DFT results

We ran DFT-PBEsol on indium(II) oxide (I4/mmm, No. 139) (+2% biaxial strain in the (001) plane) and found that its E_strained − E_unstrained is 7.421 meV/atom and its ⟨σ_∥⟩ (tension positive) is 3.293 GPa. When InAlS3 (R3m) (+1.5% biaxial strain in the (0001) plane) is calculated with rev-vdW-DF2, the E_strained − E_unstrained is 3.763 meV/atom and the ⟨σ_∥⟩ (tension positive) is 1.847 GPa.